DFT results

Crystal, Symmetry, Case, Theory, Result
HfSSe, P2, -, r²SCAN+D3(BJ), density 5.498 g/cm³; mean distance to the nearest neighbour 2.428 Å; lattice constant a 3.870 Å; lattice constant b 5.747 Å; lattice constant c 3.931 Å; β of the conventional cell 90.01 °
cubic Ti3Te, Pm-3n, +2% uniaxial strain along [001], r2SCAN, density 6.416 g/cm³; mean distance to the nearest neighbour 2.658 Å; shortest distance from Te to its first shell of neighbours 2.887 Å; longest distance from Te to its first shell of neighbours 2.934 Å; mean transverse strain -0.502 %
trigonal Cu3HgS3Te, P3m1, -, PBEsol, density 6.294 g/cm³; mean distance to the nearest neighbour 2.283 Å; lattice constant a 3.767 Å; lattice constant c 13.20 Å; mean distance from the Cu site to its 4 nearest neighbours 2.339 Å
Co3Cu2Pd2Ni, P-4m2, -, r2SCAN, density 9.810 g/cm³; mean distance to the nearest neighbour 2.529 Å; lattice constant a 3.577 Å; lattice constant c 7.613 Å; mean distance from the Cu site to its 12 nearest neighbours 2.584 Å